Computed values

a-In-Ga-O (cation ratio In:Ga = 2:1), O atom (bonded to 3 In; 3.51 Å from the defect) at an O vacancy with one H 4.4 Å away (charge +1; as H on metal; the missing O was bonded to 1 In and 2 Ga; the metals nearest to the vacant site are Ga at 2.1 Å, Ga at 2.5 Å, In at 2.7 Å, In at 3.1 Å and Ga at 3.2 Å) / r²SCAN (remark: not checked against measurements; a learned potential made the glass; without the cell's charged background, about 0.2 eV higher per unit of positive charge; with the core hole its sign may differ) / O 1s binding energy shift in the initial-state approximation, relative to the O mean in the pristine film -0.30 eV / initial-state O 1s core-level binding energy shift relative to the same atom in the defect-free structure 0.26 eV
a-In-Zn-O (cation ratio In:Zn = 1:5), O atom (bonded to 4 Zn; to 1 In and 3 Zn without the defect; 2.85 Å from the defect) at interstitial H (charge -1; as a hydroxyl; nearest metals Zn at 2.4 Å, Zn at 2.4 Å, Zn at 2.7 Å, Zn at 2.7 Å and Zn at 3.0 Å) / r²SCAN (remark: not checked against measurements; a learned potential made the glass; it may ionize in a larger cell; metals trap two of the electrons, and in HSE06 such forms are almost never as stable as charge +1; includes a lasting rearrangement of the glass; without the cell's charged background, about 0.2 eV higher per unit of positive charge; with the core hole its sign may differ) / O 1s binding energy shift in the initial-state approximation, relative to the O mean in the pristine film -0.20 eV / initial-state O 1s core-level binding energy shift relative to the same atom in the defect-free structure -0.19 eV
amorphous In-Ga-Zn oxide (In:Ga:Zn = 4:1:1), O atom (bonded to 1 In, 1 Ga and 1 Zn; 3.16 Å from the defect) at an O vacancy holding one H (charge -1; as H on metal; the missing O was bonded to 2 In, 1 Ga and 1 Zn; nearest metals In at 1.7 Å, Ga at 1.8 Å, Zn at 2.3 Å, In at 2.5 Å and Zn at 3.8 Å) / r²SCAN (remark: not checked against measurements; a learned potential made the glass; metals trap two of the electrons, and in HSE06 such forms are almost never as stable as charge +1; without the cell's charged background, about 0.2 eV higher per unit of positive charge; with the core hole its sign may differ) / O 1s binding energy shift in the initial-state approximation, relative to the O mean in the pristine film 0.17 eV / initial-state O 1s core-level binding energy shift relative to the same atom in the defect-free structure 0.07 eV
amorphous In-Zn oxide (In:Zn = 1:2), O atom (bonded to 2 In and 2 Zn; 3.63 Å from the defect) at an O vacancy (charge +2; the missing O was bonded to 1 In and 3 Zn; nearest metals Zn at 1.9 Å, Zn at 2.3 Å, In at 2.3 Å, Zn at 2.6 Å and Zn at 2.9 Å) / r²SCAN (remark: not checked against measurements; a learned potential made the glass; without the cell's charged background, about 0.2 eV higher per unit of positive charge; with the core hole its sign may differ) / O 1s binding energy shift in the initial-state approximation, relative to the O mean in the pristine film 0.37 eV / initial-state O 1s core-level binding energy shift relative to the same atom in the defect-free structure 0.13 eV
amorphous In-Ga oxide (In:Ga = 1:5), O atom (bonded to 2 In and 2 Ga; 3.85 Å from the defect) at an O vacancy holding two H (charge 0; as two H on metals; the missing O was bonded to 1 In and 2 Ga; nearest metals Ga at 2.0 Å, In at 2.0 Å, Ga at 2.4 Å, Ga at 3.0 Å and Ga at 3.2 Å) / r²SCAN (remark: not checked against measurements; a learned potential made the glass; with the core hole its sign may differ) / O 1s binding energy shift in the initial-state approximation, relative to the O mean in the pristine film 0.62 eV / initial-state O 1s core-level binding energy shift relative to the same atom in the defect-free structure -0.02 eV
amorphous In-Ga-Zn oxide (In:Ga:Zn = 1:4:1), O atom (bonded to 1 In and 2 Ga; 2.74 Å from the defect) at interstitial H (charge -1; as H on metal; nearest metals Zn at 1.7 Å, In at 1.8 Å, Ga at 2.8 Å, Ga at 2.9 Å and Ga at 3.4 Å) / r²SCAN (remark: not checked against measurements; a learned potential made the glass; usually not the lowest form at this charge; without the cell's charged background, about 0.2 eV higher per unit of positive charge; with the core hole its sign may differ) / O 1s binding energy shift in the initial-state approximation, relative to the O mean in the pristine film -0.51 eV / initial-state O 1s core-level binding energy shift relative to the same atom in the defect-free structure -0.28 eV
amorphous oxide with a metal composition of In:Ga:Zn = 1:3:6, O atom (bonded to 3 Zn; 3.45 Å from the defect) at an O vacancy holding two H (charge +2; as one H on metal and a hydroxyl; the missing O was bonded to 2 Ga and 1 Zn; nearest metals Ga at 1.8 Å, Ga at 1.9 Å, Zn at 2.6 Å, Zn at 3.2 Å and Ga at 3.4 Å) / r²SCAN (remark: not checked against measurements; a learned potential made the glass; without the cell's charged background, about 0.2 eV higher per unit of positive charge; with the core hole its sign may differ) / O 1s binding energy shift in the initial-state approximation, relative to the O mean in the pristine film -0.69 eV / initial-state O 1s core-level binding energy shift relative to the same atom in the defect-free structure -0.04 eV
a-Ga-Zn-O (cation ratio Ga:Zn = 2:1), O atom (bonded to 2 Ga and 1 Zn; 3.58 Å from the defect) at interstitial H (charge +1; as a hydroxyl; nearest metals Ga at 2.3 Å, Zn at 2.6 Å, Zn at 2.6 Å, Ga at 3.0 Å and Zn at 3.3 Å) / r²SCAN (remark: not checked against measurements; a learned potential made the glass; without the cell's charged background, about 0.2 eV higher per unit of positive charge; with the core hole its sign may differ) / O 1s binding energy shift in the initial-state approximation, relative to the O mean in the pristine film -0.21 eV / initial-state O 1s core-level binding energy shift relative to the same atom in the defect-free structure 0.03 eV